Simulation summary

1. orthorhombic PdSeO3 (space group Pnma, No. 62): r²SCAN average on-site IFC (Pd) 312 N/m, average on-site IFC (Se) 477 N/m, average on-site IFC (O) 239 N/m
2. monoclinic Pd7Ga3 (space group C2/m, No. 12): r²SCAN average on-site IFC (Pd) 128 N/m, average on-site IFC (Ga) 114 N/m
3. orthorhombic CaMnOS (space group Cmc2_1, No. 36): r²SCAN average on-site IFC (Ca) 107 N/m, average on-site IFC (Mn) 146 N/m, average on-site IFC (O) 161 N/m, average on-site IFC (S) 106 N/m
4. K2Mn3(HPO3)4 (space group R-3m): r2SCAN+U average on-site IFC (K) 43 N/m, average on-site IFC (Mn) 135 N/m, average on-site IFC (H) 159 N/m, average on-site IFC (P) 971 N/m, average on-site IFC (O) 321 N/m
5. orthorhombic LaAuOSe (space group Cmme, No. 67): r²SCAN average on-site IFC (La) 162 N/m, average on-site IFC (Au) 100 N/m, average on-site IFC (O) 124 N/m, average on-site IFC (Se) 109 N/m
6. monoclinic Ba3CrHf2O9 (space group C2/m, No. 12): r2SCAN+U average on-site IFC (Ba) 118 N/m, average on-site IFC (Cr) 325 N/m, average on-site IFC (Hf) 353 N/m, average on-site IFC (O) 168 N/m
7. Cu7Ge (space group Fm-3m): r²SCAN average on-site IFC (Cu) 103 N/m, average on-site IFC (Ge) 115 N/m
8. rhombohedral Ba4PtO6 (space group R-3c, No. 167): r²SCAN average on-site IFC (Ba) 108 N/m, average on-site IFC (Pt) 527 N/m, average on-site IFC (O) 126 N/m
9. monoclinic Cu2Al2Te3S (space group C2, No. 5): r2SCAN+rVV10 average on-site IFC (Cu) 65 N/m, average on-site IFC (Al) 149 N/m, average on-site IFC (Te) 139 N/m, average on-site IFC (S) 152 N/m
10. monoclinic GeSi2As3 (space group C2/m, No. 12): r2SCAN+rVV10 average on-site IFC (Ge) 193 N/m, average on-site IFC (Si) 219 N/m, average on-site IFC (As) 161 N/m
11. tetragonal GaZrMoO6 (space group P4_2nm, No. 102): r2SCAN+U average on-site IFC (Ga) 227 N/m, average on-site IFC (Zr) 311 N/m, average on-site IFC (Mo) 474 N/m, average on-site IFC (O) 215 N/m
12. CoPdO2 delafossite: r2SCAN+U average on-site IFC (Co) 533 N/m, average on-site IFC (Pd) 242 N/m, average on-site IFC (O) 338 N/m
13. orthorhombic AgSH (space group Aem2, No. 39): r2SCAN+rVV10 average on-site IFC (Ag) 97 N/m, average on-site IFC (H) 136 N/m, average on-site IFC (S) 223 N/m
14. monoclinic Sr2FeRuO6 (space group C2/m, No. 12): r2SCAN+U average on-site IFC (Sr) 99 N/m, average on-site IFC (Fe) 217 N/m, average on-site IFC (Ru) 548 N/m, average on-site IFC (O) 174 N/m
15. RbK3Au2As2 (space group Pm): r2SCAN+rVV10 average on-site IFC (Rb) 34 N/m, average on-site IFC (K) 27 N/m, average on-site IFC (Au) 86 N/m, average on-site IFC (As) 103 N/m
16. monoclinic GdNbO4 (space group C2/c, No. 15): r²SCAN average on-site IFC (Gd) 207 N/m, average on-site IFC (Nb) 597 N/m, average on-site IFC (O) 215 N/m